Calculated properties

DFT (r2SCAN) gives a Br_Se center (next to 3 Cd and 1 Hg) in Cd2Hg2SSe3 (R3m) (1 in 12) a cell parameter a of 4.346 angstrom, a length of lattice vector c of 42.55 angstrom, a doped-site bond distance d_avg, averaged over the 4 nearest neighbours of 2.986 angstrom and a relative change in volume per atom of 2.116 %.
DFT (PBEsol) gives a (001) film of AsMgPd2 (about 8 Å thick (on the ordered crystal's own axes)) a cell parameter a of 6.630 angstrom, a cell length b of 7.061 angstrom, a ⟨d_NN⟩ of 2.525 angstrom and a geometric thickness (center to center of the outermost atoms) of 7.285 angstrom.
DFT (r2SCAN) predicts that PtTa2 (I4/mcm) has a cell parameter a of 6.396 angstrom, a length of lattice vector c of 5.164 angstrom, a density of 17.51 g cm⁻³, a ⟨d_NN⟩ of 2.690 angstrom and a min. internuclear distance of 2.582 angstrom.
HSE06+D3 predicts that digallium pentatelluride (P-1) has a cell parameter a of 13.56 angstrom, a cell length b of 4.152 angstrom, a length of lattice vector c of 10.05 angstrom, a density of 5.672 g cm⁻³, a ⟨d_NN⟩ of 2.658 angstrom and a mean bond length at the Ga site for 4-fold coordination of 2.652 angstrom. Experiment gives Ga2Te5 (tetragonal, I4/m) a density of 5.85 g/cm³.
DFT (r2SCAN) predicts that CGeMn3 (R-3m) has a cell parameter a of 5.709 angstrom and a length of lattice vector c of 6.989 angstrom.
DFT (r2SCAN) gives Fe2Hf2Zn (P4/mbm) a cell parameter a of 6.662 angstrom and a length of lattice vector c of 3.674 angstrom.
DFT (r2SCAN) gives a Sb_Ru center in Al2Ru (I4/mmm) (1 in 9) (remark: doubtful) a cell parameter a of 3.212 angstrom and a length of lattice vector c of 8.345 angstrom.
DFT (r2SCAN) predicts that a Ga_Zn center (site 2 of 4) in Hg3Te7Zn4 (P1) (1 in 8) has a cell parameter a of 4.477 angstrom, a cell length b of 10.04 angstrom, a length of lattice vector c of 10.97 angstrom, a doped-site bond distance d_avg, averaged over the 4 nearest neighbours of 2.744 angstrom and a relative change in volume per atom of 1.375 %.
DFT (r2SCAN) predicts that a Cu_Mg center in MgPdPtZr (F-43m) (1 in 8) has a cell parameter a of 6.489 angstrom, a doped-site bond distance d_avg, averaged over the 8 nearest neighbours of 2.820 angstrom and a relative change in volume per atom of -1.020 %.
DFT (r2SCAN) predicts that HfZr3O8 (P-4m2) has a cell parameter a of 3.592 angstrom and a length of lattice vector c of 10.43 angstrom.
DFT (r2SCAN) gives ZrWN2 (P-6m2) a cell parameter a of 3.658 angstrom and a length of lattice vector c of 4.419 angstrom.
DFT (r2SCAN) predicts that MgPtO3 (R3c) has a cell parameter a of 5.150 angstrom, a length of lattice vector c of 13.75 angstrom, a density of 8.437 g cm⁻³, a ⟨d_NN⟩ of 2.008 angstrom and a min. internuclear distance of 2.002 angstrom.